Computed values

Mg8PdPt2 (C2/m, No. 12) / r²SCAN / mass fraction released as Mg in the first step: 3.5 %